* Sc6CoNi in Pmmm: DFT (PBEsol) heat of formation -0.17 eV per atom